DFT (r2SCAN) gives LiNbO3 [#161] (LiNbO3-type phase, stretched in the [2-1-10] direction under uniaxial stress conditions) a volume change (at 1% tensile strain) of 0.6 %, a volume change (at 2.5% tensile strain) of 1.5 %, a volume change (at 5% tensile strain) of 3.2 %, a volume change (at 6.2% tensile strain) of 4.1 %, a volume change (at 7.5% tensile strain) of 5.0 % and a volume change (at 8.1% tensile strain) of 5.7 %.
rev-vdW-DF2 gives atomic Cl adsorbed on Ni/Si-terminated NiSi(111) precovered with 1.9 (Cp) per nm² (1.54 nm² cell) (remark: this method missed its lab check on clean surfaces) an adsorption energy (negative if bound) of -3.97 eV.
LAK on r2SCAN geometries predicts that an O atom (bonded to 3 In; 3.27 Å from the defect) at an O vacancy holding one H (charge +1; as H on metal; the missing O was bonded to 1 In, 1 Ga and 1 Zn; nearest metals Ga at 1.8 Å, In at 2.3 Å, Zn at 2.6 Å, Ga at 3.3 Å and Zn at 3.5 Å) in In-Ga-Zn oxide (amorphous, 2:1:1 metal atomic ratio) (remark: such values missed their lab check; a learned potential made the glass) has a quadrupole coupling C_Q of ¹⁷O of 4.07 MHz.
RPBE//rev-vdW-DF2 gives the reaction IrH(PF3)4(g) + SiHCl3(g) + 1/2 H2(g) → IrSi(s) + 4 PF3(g) + 3 HCl(g) (remark: this method missed its lab check, putting depositions too far uphill) an electronic reaction energy of 2.53 eV, a reaction free energy with each gas at 1 bar (200 °C) of -1.03 eV, a reaction free energy with each gas at 1 bar (300 °C) of -1.71 eV and a reaction free energy with each gas at 1 bar (400 °C) of -2.38 eV.
DFT (r2SCAN) gives an O atom (bonded to 2 In, 1 Ga and 1 Zn; 2.85 Å from the defect) at an O vacancy holding one H (charge +1; as H on metal; the missing O was bonded to 1 In, 1 Ga and 2 Zn; nearest metals Ga at 1.7 Å, Zn at 2.1 Å, In at 2.5 Å, Zn at 2.8 Å and Zn at 3.5 Å) in In-Ga-Zn oxide (amorphous, 4:2:3 metal atomic ratio) (remark: such values missed their lab check; a learned potential made the glass; the sign means little, as η is near 1) a quadrupole coupling C_Q of ¹⁷O of 2.91 MHz and a field-gradient asymmetry η of 0.99.
rev-vdW-DF2 predicts that I atom transfer from adsorbed MoO2I2 to the Si-terminated Mo3Si(110) surface, leaving MoO2I* (remark: this method puts whole depositions too far uphill) has a reaction energy (each species adsorbed separately) of 0.09 eV.
r2SCAN on r2SCAN+rVV10 geometries gives a surface Ru atom (bonded to 6 Al and 4 Ru, and to O of the adsorbate; level with the adsorbate-free surface's top heavy atom) beside reacted Si(OEt)4 (split into C6H15O3Si (on Al and Ru) and C2H5O (on Al and Ru)) on clean (110) surface of RuAl (coverage = 1.00/nm2) (remark: other products may be lower) a Bader charge of Ru (ground state) of -1.55 e and a Bader charge of Ru (with the core hole, counting its charge) of -1.42 e.
HSE06 band edges on the r2SCAN+rVV10 line-up gives the Cu(111)/w-GaN(0001)/Cu(111) capacitor in short circuit (ferroelectric: 8 cation layers, single domain, electrodes: FCC Cu strained to the ferroelectric, interfaces: abrupt) (remark: this method missed its lab check; in GaN, electron barriers came out too high and hole barriers too low) an electron barrier (interface that the polarization points away from) of 1.45 eV, an electron barrier (interface that the polarization points toward) of 1.55 eV, a hole barrier (interface that the polarization points away from) of 1.81 eV and a hole barrier (interface that the polarization points toward) of 1.71 eV.